Within r2SCAN meta-GGA, a gallium-vacancy complex (Ga(Si)–V(Si)) in diamond cubic elemental silicon (M_tot = 0 μ_B at q = +1, M_tot = 1 μ_B at q = 0) (remark: such values missed their lab check) is found to have a Franck–Condon shift d_FC in charge state +1, from the geometry of charge state 0 of 0.10 eV, a Huang–Rhys factor S for relaxation in charge state +1 from the geometry of charge state 0 of 7.4, an effective phonon frequency ħΩ for charge state +1 in the +1/0 configuration coordinate diagram of 14 meV, a Franck–Condon shift d_FC in charge state 0, from the geometry of charge state +1 of 0.09 eV, a Huang–Rhys factor S for relaxation in charge state 0 from the geometry of charge state +1 of 7.7 and an effective phonon frequency ħΩ for charge state 0 in the +1/0 configuration coordinate diagram of 12 meV. CH3CNC(CH2)CH2 on Al-terminated θ-CuAl2(001) was studied in optB88-vdW//rev-vdW-DF2 (remark: the same calculation in rev-vdW-DF2 missed its lab check), where its energy of formation from CH4(g), NH3(g) and H2(g) equals 4.05 eV. Within scalar-relativistic r²SCAN, an isolated pair of neutral Ne and Pd atoms (lowest electronic state found, spin-unrestricted) is found to have an expectation value of S² at a separation of 1.8 Å of 0.00, an expectation value of S² at a separation of 2 Å of 0.00, an expectation value of S² at a separation of 2.2 Å of 0.01, an expectation value of S² at a separation of 2.4 Å of 0.00 and an expectation value of S² at a separation of 2.6 Å of 0.06. Within r²SCAN+rVV10, the reaction O-Hf(NMe2)3* → O-Hf(NMe2)(NMeCH2)* + HNMe2 (hydrogen transfer between ligands; following O-H* + Hf(NMe2)4 → O-Hf(NMe2)3* + HNMe2; the grafted Hf is bonded to two O of the surface) on hydroxylated monoclinic-phase HfO2 (-111), OH site density 2.3 per nm² terminal plus 2.3 per nm² bridging (1.31 nm² simulation cell) is found to have a ZPE correction to E_a of -0.13 eV and a ZPE correction to the reaction energy, with separated products as the final state of 0.00 eV. MoPt2 (space group Immm, no. 71) was studied in r2SCAN meta-GGA (remark: not checked against measurements; the lattice has imaginary phonons at 295 K in one or more functionals), where its Mo s-orbital share of the PDOS at E_F equals 3 %, its Mo-p fraction of the projected DOS at the Fermi energy equals 1 %, its PDOS_Mo-d(E_F)/ΣPDOS(E_F) equals 53 %, its Pt s-orbital share of the PDOS at E_F equals 2 %, its Pt-p fraction of the projected DOS at the Fermi energy equals 3 % and its PDOS_Pt-d(E_F)/ΣPDOS(E_F) equals 38 %. An O atom (bonded to 2 In and 1 Ga; to 2 In and 2 Ga without the defect; 3.89 Å from the defect) at interstitial H (charge -1; as H on metal; nearest metals Ga at 1.8 Å, In at 2.0 Å, In at 2.7 Å, In at 3.1 Å and In at 3.4 Å) in a-InGaO (In:Ga = 1:1) was studied in HSE06 on r²SCAN geometries (remark: such values missed their lab check; a learned potential made the glass; usually not the lowest form at this charge; includes a lasting rearrangement of the glass; the sign means little, as η is near 1), where its C_Q(¹⁷O) equals -3.83 MHz. Within rev-vdW-DF2, an adatom of Ti on free-standing monolayer 2H-MoTe2 (remark: the same atoms are lower as another defect; not checked against measurements) is found to have a neutral formation energy referenced to hcp Ti of 3.35 eV. Within r²SCAN-D4//ωB97X-D3(BJ), the gas-phase ion-pair formation e⁻ + InH(OMe)2 → In(OMe)2⁺ + H⁻ + e⁻ (remark: not checked against measurements) is found to have an E_th (thermochemical, 0 K) of 9.51 eV. Within B3LYP-D4/C-PCM with 12 explicit outer waters, [In(C6H5O2)(H2O)5]²⁺ dissolved in water (octahedral, singlet, ligand bound by 1 phenolic O, protonated at phenolic O; ligand, in any protonation state: catecholate) is found to have a mean bond length from In to the ligand's phenolic O of 2.111 Å, a mean In–O(water) bond distance of 2.215 Å, a no. of H-bonds donated to outer H₂O of 10 and a count of accepted hydrogen bonds from outer-sphere water of 4. Within HISS, cadmium at the silicon position (Cd(Si)) in α-quartz silicon(IV) oxide (space group P3221, no. 154) (M_tot = 1 μ_B at q = +1, M_tot = 0 μ_B at q = 0) (remark: it has rearranged away from the named sites; the same atoms are lower as another defect; such values missed their lab check) is found to have a vertical emission energy for radiative capture of an electron by the defect in charge state +1 of 5.21 eV, a vertical excitation energy from the defect level to the CBM, initial charge state 0 of 8.45 eV, a classical (Franck-Condon) emission energy for radiative hole capture at charge 0 of 0.53 eV and a vertical optical transition energy for hole ionization at q = +1 of 3.76 eV. Within PW6B95-D3(BJ)//ωB97X-D3(BJ), the gas-phase ligand-exchange reaction RhF6 + Al(CH3)2Cl → RhClF5 + Al(CH3)2F (remark: not checked against measurements) is found to have a heat of reaction ΔH at 298 K of -70.7 kJ mol⁻¹. Mg substituting for one Al atom at a depth of 4.1 Å in Al/Co-terminated CoAl(110) was studied in BEEF-vdW on rescaled rev-vdW-DF2 geometries (remark: the same calculation in rev-vdW-DF2 missed its lab check on pure metals), where its formation energy of substitutional Mg on the Al site (referenced to the elemental solids) equals 1.47 eV.